First-principles data

| compound | space group | system | method | remark | result |
|---|---|---|---|---|---|
| In-Ga-O in the amorphous phase (In:Ga at. ratio 3:1) | - | In atom (bonded to 5 O at 2.13 to 2.24 Å), defect-free, melt-quenched sample 4 | HSE06 on r2SCAN geometries | such values missed their lab check, which had only other elements; a learned potential made the glass | QCC C_Q for In-115 223 MHz |
| C6H6 on Al-terminated γ-TiAl(110) | - | - | rev-vdW-DF2 | this method missed its lab check | chemisorption or physisorption energy (negative if bound) -0.48 eV; E_form using CH4 gas and H2 gas as references 5.88 eV |
| hydroxylated monoclinic ZrO2(-111), with 4.5 bridging OH per nm² | - | reaction O-H* + SiMe3(NMe2) → O-SiMe3* + HNMe2 (SiMe3(NMe2) = (dimethylamino)trimethylsilane), 1.33 nm² cell, gas at 10 Pa | transition-state theory on optB88-vdW//r2SCAN+rVV10 | r2SCAN+rVV10 missed its lab check on sticking probabilities; includes a rearrangement of the surface | Arrhenius activation energy referenced to the adsorbed state at 250 °C 0.83 eV; log10 of the first-order rate constant for reaction of the adsorbed species, in s⁻¹, at 250 °C 4.1 |
| isolated neutral In–Re atom pair | - | lowest-energy state found, classical scattering from the repulsive branch, as a function of c.m. collision energy | scalar-relativistic LDA | not checked against measurements | diffusion cross section at 100 eV 5.45 Å²; diffusion cross section at 300 eV 3.54 Å²; diffusion cross section at 1000 eV 2.05 Å²; diffusion cross section at 3000 eV 1.16 Å² |
| reaction Ir(acac)3* + H* → Ir(acac)2* + Hacac* on Ir(111) | - | Hacac: acetylacetone (enol), acac: acetylacetonate | RPBE//rev-vdW-DF2 | the barrier may be far too high, as the path may not begin at the reactant's lowest pose; only an estimate, as no saddle converged | transition-state energy relative to the separately adsorbed reactants 2.11 eV |
| Mo atom at the [1-100]-axis symmetric tilt grain boundary on the (11-22) plane of hcp Ru | - | solute coverage of one atom per 0.95 nm² | DFT (r2SCAN) | only its sign was checked against measurements; the host has moments that may be an artifact | Δ(2γ_int) per solute atom in the Rice-Wang model, solute in the as-cleaved position (negative = embrittling) 0.21 eV; change in the Griffith work of interfacial separation due to the solute (solute left at the site where cleavage finds it) 0.04 J/m² |
| C | Fd-3m | B on C's site next to a vacancy of C, in its lowest form at each charge | hybrid DFT (HSE06) | - | lowest eigenvalue of the elastic dipole tensor in charge state 0 (positive for lattice expansion) -2.4 eV; intermediate eigenvalue of the elastic dipole tensor in charge state 0 (positive for lattice expansion) 2.8 eV; maximum eigenvalue of the elastic dipole tensor Pij for q = 0 (positive = expansive) 12.7 eV |
| In-Ga-Zn oxide (amorphous, 1:3:6 metal atomic ratio) | - | Zn atom (bonded to 5 O at 1.94 to 2.25 Å), defect-free, melt-quenched sample 1 | LAK on r2SCAN geometries | such values missed their lab check; a learned potential made the glass | C_Q(⁶⁷Zn) -20.9 MHz |
| gas-phase reaction SeH(SiH3) → SeH + SiH3 | - | - | r2SCAN-D4//PBE0-D3(BJ) | - | bond dissociation energy at 298 K (as an enthalpy) 306.3 kJ mol⁻¹ |
| gas-phase dissociative ionization e⁻ + SeH(NEtMe) → SeH + NEtMe⁺ (rearranged) + 2 e⁻ | - | - | r2SCAN-D4//ωB97X-D3(BJ) | not checked against measurements | thermodynamic threshold (T = 0 K) 7.17 eV |
| dissociation of adsorbed WBr5 into WBr4* and Br* on Si-terminated t-WSi2(112) (tetragonal) | - | - | r2SCAN+rVV10//rev-vdW-DF2 | the same calculation in rev-vdW-DF2 missed its lab check; the barrier may be too low, as DFT didn't follow the whole path | ETS − EIS, with the adsorbed reactant as initial state 0.09 eV; ETS − E(gas-phase reactant) -3.66 eV |
| surface reaction RhCl(PF3)2(ads) + B(ads) → Rh(PF3)2(ads) + BCl(ads) on Rh(211) | - | - | rev-vdW-DF2 | this method puts whole depositions too far uphill; a bond is so stretched that an adsorbate may be little more than its pieces | reaction energy relative to isolated adsorbed species, without coadsorbate interactions -0.02 eV |
| diamond cubic silicon | Fd-3m | point defect Ti_i | r2SCAN with HSE06 band edges | a lower state may be missing; such peaks were too low in GaN | luminescence band maximum for radiative capture of a hole by the defect with charge 0 0.85 eV |
| amorphous In-Zn oxide (In:Zn = 1:3) | - | In atom (bonded to 5 O at 2.13 to 2.22 Å), defect-free, quenched sample 1 | r2SCAN with semicore states | such values missed their lab check, which had only other elements; a learned potential made the glass | QCC C_Q for In-115 244 MHz |
| RuCp2 adsorbed on amorphous Al2O3 with 7.2 OH per nm² | - | non-dissociative adsorption, θ = 0.90 nm⁻² | ωB97M-V//r2SCAN+rVV10 | not checked against measurements; one small patch, and a learned potential made the glass; the surface is metastable, as it has a lower form | E_slab+ads − E_slab − E_ads,free -0.94 eV |
| quartz (silica) | P3221 | point defect Al_Si, charge +1, spin 1, about C2 symmetry, nucleus: O with 1 Si at 1.69 Å and 1 Al at 1.80 Å, with the most spin, mean of 2 alike | hybrid DFT (HSE06) | HSE06, which gave the structure, may spread the hole too far | p-orbital spin population in the atom's PAW sphere 0.597 electrons |
| isolated neutral Mn–Zr atom pair | - | head-on approach along the lowest potential curve found, at the stated c.m. energy | scalar-relativistic ωB97M-V | not checked against measurements | distance of closest approach at 1000 eV 0.586 angstrom; distance of closest approach at 3000 eV 0.4058 angstrom |
| third activated complex formed as the NH2O⁻ ion breaks the Si–N bond of Si(NHSiH3)3-NH2 (a cluster mimicking silicon nitride) in aqueous solution | - | 3 further explicit waters, etchant at 1 mol/L, associative path; at this point: Si-O forms | B3LYP-D4/C-PCM | - | Si–N(leaving group) distance 2.019 angstrom; imaginary frequency magnitude 73 cm⁻¹; Si-O distance (forming bond) 2.757 angstrom; angle between the incoming and leaving groups at the reaction center 79 ° |
| amorphous organosilica (SiCOH) with a quarter of its siloxane linkages replaced by Si-CH2-Si (represented by Si32C16O48H32) | - | reaction Si-C + H2O → Si-OH + H-C of one molecule with one Si-C bond, single typical site: bond length 1.86 Å, Si under attack with 3 O and 1 C neighbors, departing C with 2 H and 2 Si neighbors and angles to the bond of 106°, 109° and 117° | r2SCAN+rVV10 | the glass is a bond-switching model | theoretical band gap Eg at Γ of the pristine host (no molecule present) 5.50 eV; theoretical supercell band gap at Γ with the unreacted molecule nearby 5.52 eV; theoretical HOMO–LUMO gap of the transition-state cell at Γ 5.44 eV; theoretical Eg(Γ) of the product cell 5.45 eV |
| Pt2B | P63/mmc | geometry optimized at the r²SCAN level | LAK + Boltzmann transport with a constant mean free path | the same calculation in r2SCAN missed its lab check; the lattice has imaginary phonons at 295 K in one or more functionals | apparent carrier density 1/(e·abs(⟨RH⟩)) at 295 K 5.06 ×10²² cm⁻³; ratio of Hall mobility to mean free path (in nm) at 295 K 1.39 cm² V⁻¹ s⁻¹ |
| gas-phase dissociative ionization e⁻ + Ru(allyl)Cl(CO)2 → Ru(allyl)(CO)2⁺ + Cl + 2 e⁻ | - | - | r2SCAN-D4//ωB97X-D3(BJ) | not checked against measurements | thermodynamic threshold (T = 0 K) 10.53 eV |
| reaction Se(CF3)Cl(g) + e⁻ → SeCl⁺(g) + CF3(g) + 2e⁻ | - | - | B2GP-PLYP-D3(BJ)//ωB97X-D3(BJ) | not checked against measurements | thermodynamic threshold (T = 0 K) 11.69 eV |
| Co at the coincidence interface of Mo(001) with TiN(001) | - | one solute atom per 0.79 nm², matched at 8:9 surface cells, rotated by 45°, TiN strained by -0.7% and -0.7% | RPBE | the same calculation in r2SCAN missed its lab check; an idealized interface, with no sites tried inside the TiN | ΔW_sep per solute atom (Rice-Wang), solute on the TiN fracture surface, negative for embrittlement 4.08 eV |
| Si dangling bond (backed by three N) with added Cl near the interface of SiO2 on Si3N4 | - | 6.8 Å from interface 1 on the amorphous Si3N4 side | DFT (r2SCAN) | one site in one model; one charge is only metastable; the glass itself may hold the carrier; a lower structure may be missing; the same calculation in HSE06 missed its lab check | (+1/0) charge transition level above the VBM of amorphous Si3N4 -0.22 eV |
| amorphous Si3N4 with 4.3 NH2 and 4.3 NH per 100 Å² of surface | - | reaction Ru(dmbd)(CO)3 → RuC9H10O3(NH2)* (in which the surface's Si-N bond parts, with what it took from the surface in brackets; Ru(dmbd)(CO)3 = tricarbonyl(2,3-dimethylbutadiene)ruthenium) at a full inhibitor layer of acetic acid (bound by AcOH + NH2* → C2H3O2* + NH3; 4.3 per nm²), in-plane cell area 1.16 nm², pressure of the gas 10 Pa | transition-state theory on ωB97M-V//r2SCAN+rVV10 | not checked against measurements; its edge-sharing tetrahedra may be unusually reactive; one patch of a glass that a learned potential made; the slab has a lower form; with estimated vibrations | Arrhenius activation energy referenced to the adsorbed state at 250 °C 1.75 eV; log10 of the first-order rate constant for reaction of the adsorbed species, in s⁻¹, at 250 °C -5.8; log10 kr (reverse reaction, kr in s⁻¹) at 250 °C -1.8; decadic logarithm of the reaction probability per incident molecule at 250 °C -17.7 |
| In-Ga-O in the amorphous phase (In:Ga at. ratio 1:2) | - | O vacancy (charge +1; the missing O was bonded to 2 In and 2 Ga; nearest metals Ga at 1.8 Å, In at 2.1 Å, In at 2.2 Å, Ga at 2.5 Å and Ga at 3.8 Å) | LAK on r2SCAN geometries | not checked against measurements; a learned potential made the glass; this form is never the stable one in HSE06 | rms EPR linewidth ΔB_rms (whole pattern, In, Ga and H hyperfine structure) 65.4 mT; standard deviation σ of the entire In, Ga and H hyperfine pattern in ESR after removing the nucleus with the largest contribution 23.4 mT; spin-density participation ratio normalised to a cell of about 180 atoms 0.044 |
| tetragonal (P42/nmc) Hf0.5Zr0.5O2 with Sn on 37.5% of the cation sites | - | stress-free, one quasi-random Sn12Hf10Zr10O64 cell | r2SCAN+rVV10 | this method missed its lab check; the monoclinic phase is strongly distorted | E − E_mono 54.9 meV per formula unit |
| platinum dialuminide (PtAl2) | Fm-3m | Pt-Al divacancy | DFT (r2SCAN) | not checked against measurements | ΔVm -7.6 Å^3; harmonic transition state theory (hTST) attempt frequency 64 THz; magnitude of the imaginary frequency at the saddle point 1.0 THz |
| La substitutional at the Pt site of freestanding single-layer 1T-PtSe2 | - | - | r2SCAN+rVV10 | a lower bound, as the guest's own compounds aren't counted; not checked against measurements | formation energy when neutral (Pt-rich, with La from double-hcp La) -2.82 eV; formation energy when neutral (Se-rich, with La from double-hcp La) -3.88 eV |
| indium arsenide (InAs) | F-43m | Ge on In's site at the antiphase boundary on (110), laterally displaced from the ideal structure, net charge +1 e (e > 0) | HSE06 on r2SCAN geometries | not checked against measurements; the reference site may not be converged | ΔE_seg (site adjacent to the fault plane, nearest position, negative = segregation favored) -0.403 eV |
| gas-phase reaction Ta(NtBu)H3 → Ta(NtBu)H2 + H | - | - | a collision-limit estimate on ωB97M-V//PBE0-D3(BJ) | not checked against measurements | common logarithm of an upper bound on the high-pressure-limit rate constant in s⁻¹ at 200 °C -19.9; common logarithm of an upper bound on the high-pressure-limit rate constant in s⁻¹ at 300 °C -13.4; common logarithm of an upper bound on the high-pressure-limit rate constant in s⁻¹ at 400 °C -8.8 |
| amorphous TiO2 with 4.1 OH per nm² | - | reaction [C5H5N]H* + HfCl4 → [C5H5N]HfCl3* + HCl at a full inhibitor layer of pyridine (bound by pyridine + H* → C5H6N*; 1.4 per nm²), 1.46 nm² cell | optB88-vdW//r2SCAN+rVV10 | not checked against measurements; a lower path may exist; an unconfirmed saddle; one patch of a glass that a learned potential made; the reference layer relaxed to a lower form | ΔE‡ relative to the separated reactants -0.04 eV; transition-state energy relative to the adsorbed state 1.58 eV |